Computed values

NaNbO3 (space group R3c), Li substituting for Na, 1 in 8
functional: LDA
remark: doubtful
substitutional energy: -0.10 eV

HfZr4N5 (space group C2/m), O substituting for N (site 2 of 3), 1 in 15
functional: MACE-MPA-0 (machine-learned potential)
substitutional energy: -1.54 eV

Sn₂GeSi (space group P3m1, trigonal), P incorporated on the Si sublattice (P_Si) (next to 1 Ge and 3 Sn), 1 in 8
functional: LDA
substitutional energy: 0.02 eV

SnCSi₆ (space group R3m, rhombohedral), Sb incorporated on the C sublattice (Sb_C), 1 in 4
functional: MACE-MPA-0 (machine-learned potential)
substitutional energy: -0.92 eV

rhombohedral BiFeO₃ (space group R3c, rhombohedral), Ge incorporated on the Bi sublattice (Ge_Bi), 1 in 6
functional: PBE
substitutional energy: 0.59 eV

HfTaSe4 (space group P-3m1), As substituting for Se (next to 3 Hf), 1 in 16
functional: optB88-vdW
substitutional energy: 1.77 eV

Cu10Hg2Sb4S13 (space group I-42m), Ca substituting for Cu (site 1 of 3), 1 in 10
functional: PET-OMAD-S (machine-learned potential)
substitutional energy: -2.97 eV

Mo₄S₇Se (space group Pm, monoclinic), Re incorporated on the Mo sublattice (Re_Mo) (site 3 of 4), 1 in 8
functional: MACE-MPA-0+D3(BJ) (machine-learned potential)
substitutional energy: 1.25 eV

cotunnite (PbCl₂), In incorporated on the Pb sublattice (In_Pb), 1 in 8
functional: PBEsol
substitutional energy: 1.26 eV

SnSi₄C₅ (space group P3m1, trigonal), Ge incorporated on the Sn sublattice (Ge_Sn), 1 in 4
functional: PBE
remark: doubtful: it includes the strain energy of another functional's geometry
substitutional energy: -1.71 eV

AlGaS₂Te (space group Imm2, orthorhombic), I incorporated on the Te sublattice (I_Te) (next to 2 Ga), 1 in 6
functional: PBE
remark: doubtful: it includes the strain energy of another functional's geometry
substitutional energy: 0.84 eV

PtCuAl₃ (space group P3m1, trigonal), Ni incorporated on the Cu sublattice (Ni_Cu), 1 in 6
functional: r2SCAN
remark: doubtful: it includes the strain energy of another functional's geometry
substitutional energy: -1.07 eV

CoPtSi4 (space group R-3m), Fe substituting for Co, 1 in 4
functional: PBE
substitutional energy: 0.30 eV

TaWS₄ (space group P-6m2, hexagonal), Nb incorporated on the Ta sublattice (Nb_Ta), 1 in 4
functional: optB88-vdW
remark: doubtful: it includes the strain energy of another functional's geometry
substitutional energy: 0.08 eV

CsCl-type LiPd (space group Pm-3m, cubic), Ag incorporated on the Pd sublattice (Ag_Pd), 1 in 16
functional: SevenNet-l3i5 (machine-learned potential)
substitutional energy: 0.31 eV

half-Heusler ScAuSn (space group F-43m), Bi substituting for Sn, 1 in 8
functional: r2SCAN
remark: doubtful: it includes the strain energy of another functional's geometry
substitutional energy: 0.99 eV